Crystal  Symmetry  Case  Functional  Remark  Result
monoclinic O$_{6}$Sr$_{2}$TeZn  No. 12  (110) face  DFT-r2SCAN  -  ionization potential 5.25 eV
Sc2Rh6P  Fm-3m  -  DFT-r2SCAN  -  average volume per atom 15.2 Å3/atom
BaScF5  C2/c  -  DFT-r2SCAN  -  average volume per atom 13.6 Å3/atom
orthorhombic GaGeNb  No. 63  (131) face  DFT-r2SCAN  on (131), next to Ga, Ge and Nb  r2SCAN dissociative adsorption energy of N$_{2}$ (adjacent fragments) -0.25 eV
orthorhombic AsTe$_{3}$Y$_{4}$  No. 65  -  DFT-PBEsol  -  ΔH$_{f}$ -1.48 eV atom⁻¹
V2GaN  P63/mmc  (10-11) surface  r2SCAN+rVV10  -  E$_{surf}$ 2.10 J/m2
orthorhombic CoNb$_{5}$  No. 65  -  DFT-r2SCAN  -  ΔH$_{f}$ 0.04 eV atom⁻¹
rhombohedral Bi$_{15}$O$_{48}$Sc$_{16}$Tc  No. 146  -  DFT-r2SCAN  -  ΔH$_{f}$ -2.52 eV atom⁻¹